Calculated properties

SevenNet-l3i5 (machine-learned potential) gives Au₃CoNi₂O₆ (C2/m, No. 12) (remark: not the ground state; doubtful: the cell and its end members may not have kept one structure) a mixing energy relative to AuCoO₂ and AuNiO₂ in the R-3m structure of -18.41 meV atom⁻¹.
r2SCAN gives Au₃Co₂NiO₆ (C2/m, No. 12) (remark: not the ground state; doubtful: the cell and its end members may not have kept one structure) a mixing energy relative to AuCoO₂ and AuNiO₂ in the R-3m structure of -5.417 meV atom⁻¹.